Computed values

With r2SCAN+rVV10, we obtain for the etch step (*As)2(*AsBr)GaBr → the surface without it + GaBr(g) (GaBr leaving; once the site has reacted with 1 Br2) on clean GaAs(110) (1.35 nm² cell) (remark: a structure isn't fully relaxed; it's only for a move to another site; the saddle may be that of another motion; so low a frequency is only rough) a lower bound on the wavenumber of the unstable (imaginary) mode at the TS of 109 1/cm.
Calculations on the etch step Br2(g) → Br (on 1 O) + Br (on 1 Zr) (Br2 breaking its Br-Br bond) on clean monoclinic ZrO2(-111) surface (1.33 nm² cell) with r2SCAN+rVV10 (remark: so low a frequency is only rough) yield a lower bound on the wavenumber of the unstable (imaginary) mode at the TS of 38 1/cm.